Q: What does vdW-DF2 give for MgZnSi2N4 (Pc, #7) (+1.2% uniaxial strain along [010])?
A: The calculated E_gap is 3.84 eV.

Task: estimate the BKS (force field) result for quartz (SiO2) (P3121, #152) (+2% uniaxial strain along [0001], other dimensions held).
Answer: E(ε) − E(0) 1.640 meV/atom and uniaxial stress σ (positive in tension) 2.021 GPa

Q: What does PET-OMat-S (machine-learned potential) give for RbKHo2S4 (C2/m, #12)?
A: The formation energy from the elements is -1.88 eV/atom.

Task: estimate the PBEsol result for ordered AlP0.25As0.75 (Pmm2, #25) (-1.6% biaxial strain in the (001) plane).
Answer: direction-averaged hole mass mh (harmonic mean) 0.392 m_e, E(ε) − E(0) 4.189 meV/atom and half-trace of the in-plane stress tensor (compression negative) -1.889 GPa